At the HSE06 ΔSCF on r²SCAN geometries level, an O atom (neighbours Zn at 1.91 Å (which has 4 O), Zn at 1.98 Å (4 O), Zn at 2.01 Å (4 O), Zn at 2.20 Å (4 O); 2.67 Å from the defect) at interstitial H (charge -1; as H on metal; nearest metals Zn at 1.6 Å, Zn at 2.4 Å, Zn at 2.4 Å, Zn at 2.7 Å and Zn at 3.2 Å) in In-Zn-O in the amorphous phase (In:Zn at. ratio 1:3) (remark: not checked against measurements; a learned potential made the glass; usually not the lowest form at this charge; includes a lasting rearrangement of the glass; without the cell's charged background, about 0.2 eV higher per unit of positive charge) shows an O 1s core-level shift (CLS) from the mean O binding energy in the pristine film of -0.27 eV.
At the HSE06 ΔSCF on r²SCAN geometries level, an O atom (of a hydroxyl; neighbours In at 2.32 Å (which has 6 O), In at 2.32 Å (5 O), In at 2.38 Å (5 O); H at 0.977 Å; 0.98 Å from the defect) at an O vacancy holding two H (charge +2; as one H on metal and a hydroxyl; the missing O was bonded to 4 In; nearest metals In at 2.1 Å, In at 2.1 Å, In at 2.4 Å, In at 2.6 Å and In at 3.5 Å) in In2O3 with an amorphous structure (remark: a learned potential made the glass; without the cell's charged background, about 0.2 eV higher per unit of positive charge) shows an O 1s core-level shift (CLS) from the mean O binding energy in the pristine film of 2.30 eV.
At the r²SCAN ΔSCF on HSE06 geometries level, an O atom (bonded to 1 Si at 1.54 Å and 1 Ga at 1.85 Å with an angle of 155°; 2.6 Å from the defect's centre; 1.0 Å into the amorphous SiO2 from the interface at the Ga face (0001) of GaN) at an O vacancy (charge +2; 0.7 Å into the amorphous SiO2 from the interface at the Ga face (0001) of GaN) in a stack of SiO2 on the polar faces of GaN (remark: atoms' shifts narrowly missed their lab check; one small model of the interface) shows an O 1s core-level shift with respect to the mean binding energy in the interior of a-SiO2 without the defect of 0.86 eV.
At the HSE06 ΔSCF level, an O atom (bonded to 2 Al at 1.75 to 1.77 Å and 1 Ga at 2.17 Å; 4.9 Å from the defect's centre; 1.8 Å into the amorphous Al2O3 from the interface) at an O vacancy (charge 0; 2.8 Å into the amorphous In3GaZn2O8 from the interface) in a stack of amorphous Al2O3 film on amorphous In3GaZn2O8 (remark: atoms' shifts narrowly missed their lab check; one small model of the interface; includes a wider rearrangement of the stack) shows an O 1s core-level shift with respect to the mean binding energy in the interior of a-Al2O3 without the defect of -0.10 eV.
At the HSE06 ΔSCF level, an O atom (bonded to 1 Si at 1.58 Å and 1 Hf at 2.03 Å with an angle of 114°; 3.2 Å from the defect's centre; 0.3 Å into the amorphous SiO2 from the interface) at an O vacancy with 2 Al in place of 2 Hf beside it (charge 0; 1.3 Å into the monoclinic HfO2 from the interface) in a stack of m-HfO2(001) on a-SiO2 (remark: atoms' shifts narrowly missed their lab check; one small model of the interface; includes this model's interface dipole) shows an EB(O 1s) − mean EB(O 1s, interior of defect-free monoclinic HfO2) of -0.05 eV.
According to PBEsol ΔSCF on r²SCAN geometries, the point defect Zn_Ti in anatase TiO2 (I4_1/amd, tetragonal) (charge 0, atom: O with 1 O at 1.52 Å and 2 Ti at 1.95 to 1.99 Å, 2.6 Å from the defect) (remark: such values missed their lab check; metastable, as the same atoms form a lower defect) has an O 1s core-electron binding energy shift (ΔCEBE) relative to the pristine lattice of 2.33 eV.
At the PBEsol ΔSCF on r²SCAN geometries level, an O atom (bonded to 3 Hf at 1.99 to 2.04 Å; 2.5 Å from the defect's centre; 4.7 Å into the amorphous HfO2 from the electrode's outer plane) at an O vacancy (3.8 Å into the amorphous HfO2 from the electrode's outer plane) in a stack of Ti3AlC(001)–amorphous HfO2–Ti3AlC(001) junction (remark: atoms' shifts narrowly missed their lab check; one small model of the interface; the stack's own moments are left out) shows an O 1s BE shift vs. the same atom without the defect of -0.15 eV, an O 1s core-level shift in the initial-state approximation, with respect to the same atom in the absence of the defect of 0.02 eV and a final-state component of the O 1s CLS vs. the same atom in the defect-free cell of -0.17 eV.
At the PBEsol ΔSCF on HSE06 geometries level, an O atom (bonded to 2 Si at 1.62 to 1.66 Å with an angle of 136°; 5.9 Å from the defect's centre; 0.2 Å into the amorphous SiO2 from the interface) at interstitial H (charge -1; 0.3 Å into the Si from the interface) in a stack of SiO2-on-silicon system with (110) substrate orientation (remark: atoms' shifts narrowly missed their lab check; one small model of the interface) shows an O 1s BE shift vs. the same atom without the defect of -0.18 eV, an O 1s core-level shift in the initial-state approximation, with respect to the same atom in the absence of the defect of -0.18 eV and a final-state component of the O 1s CLS vs. the same atom in the defect-free cell of 0.00 eV.
At the HSE06 ΔSCF on r²SCAN+rVV10 geometries level, an O atom (bonded to C and Ti; accepting 2 H bonds from O; one of 4 alike) of intact adsorbed Ti(OMe)4 on hydroxyl-terminated α-Al2O3(0001) at a bridging OH coverage of 15.3 nm⁻² (surface concentration Γ = 0.73 nm⁻²) (remark: not checked against measurements) shows a core-level O 1s binding-energy shift (relative to O bonded to C and Ti in gaseous Ti(OMe)4) of -0.86 eV.
At the HSE06 ΔSCF on r²SCAN geometries level, an O atom (neighbours Ga at 1.90 Å (which has 4 O), In at 2.05 Å (5 O), In at 2.16 Å (5 O); 2.36 Å from the defect) at interstitial H (charge -1; as H on metal; nearest metals Ga at 1.7 Å, In at 1.9 Å, Ga at 2.9 Å, Ga at 3.0 Å and In at 3.5 Å) in In-Ga-O in the amorphous phase (In:Ga at. ratio 1:1) (remark: not checked against measurements; a learned potential made the glass; usually not the lowest form at this charge; without the cell's charged background, about 0.2 eV higher per unit of positive charge) shows an O 1s core-level shift (CLS) from the mean O binding energy in the pristine film of -0.63 eV.
At the PBEsol ΔSCF on r²SCAN+rVV10 geometries level, an O atom (in a molecule with no bond to the surface; bonded to C and Si; one of 3 alike) of intact adsorbed Si(nPr)(OMe)3 on β-Si3N4(0001) with 6.0 NH2 and 6.0 NH per nm² (coverage 0.67 per nm²) (remark: not checked against measurements) shows a core-level O 1s binding-energy shift (relative to O bonded to C and Si in gaseous Si(nPr)(OMe)3) of -0.45 eV.
At the PBEsol ΔSCF on r²SCAN geometries level, Hf on Zr's site next to Si on Zr's site in monoclinic ZrO2 (P21/c) (charge 0, atom: O with 1 Si at 1.64 Å, 1 Zr at 2.19 Å and 1 Hf at 2.21 Å, 1.6 Å from the defect) (remark: such values missed their lab check) shows an O 1s binding energy shift with respect to the corresponding site in the pristine bulk of 1.03 eV and an O 1s core-level binding energy shift relative to the average over O sites in the perfect crystal of 0.80 eV.
According to PBEsol ΔSCF on r²SCAN geometries, Lu on Hf's site next to W on Hf's site in monoclinic HfO2 (P21/c) (charge +1, atom: O with 1 W at 1.86 Å, 1 Hf at 2.19 Å and 1 Lu at 2.35 Å, 1.9 Å from the defect) (remark: such values missed their lab check) has an O 1s binding energy shift with respect to the corresponding site in the pristine bulk of 0.80 eV and an O 1s core-level binding energy shift relative to the average over O sites in the perfect crystal of 0.56 eV.
At the RPBE ΔSCF on r²SCAN+rVV10 geometries level, an O atom (bonded to O) of intact adsorbed O2 on clean W(110) surface (surface concentration Γ = 0.88 nm⁻²) (remark: not checked against measurements; at best metastable, as a reacted form is lower) shows an EB(O 1s) + Φ(adsorbate-free surface) − EB(O 1s of O bonded to 2 H in gas-phase H2O) of -4.89 eV.
At the LAK ΔSCF on r²SCAN geometries level, an O atom (neighbours Ga at 1.86 Å (which has 4 O), Zn at 1.93 Å (4 O), In at 2.13 Å (3 O); 2.64 Å from the defect) at an O vacancy (charge 0; the missing O was bonded to 1 In and 2 Zn; nearest metals Zn at 1.6 Å, Zn at 1.7 Å, In at 1.8 Å, Zn at 2.8 Å and In at 3.0 Å) in amorphous oxide with a metal composition of In:Ga:Zn = 1:1:4 (remark: not checked against measurements; a learned potential made the glass) shows an O 1s core-level shift (CLS) from the mean O binding energy in the pristine film of -0.41 eV.
At the HSE06 ΔSCF on r²SCAN geometries level, an O atom (neighbours Ga at 1.91 Å (which has 5 O), Ga at 1.96 Å (5 O), Ga at 1.99 Å (5 O); 2.78 Å from the defect) at interstitial H (charge -1; as H on metal; nearest metals Ga at 1.5 Å, Ga at 2.5 Å, Ga at 2.8 Å, Ga at 3.0 Å and Ga at 3.2 Å) in amorphous Ga2O3 (remark: not checked against measurements; a learned potential made the glass; usually not the lowest form at this charge; includes a lasting rearrangement of the glass; without the cell's charged background, about 0.2 eV higher per unit of positive charge) shows an O 1s core-level shift (CLS) from the mean O binding energy in the pristine film of -0.95 eV.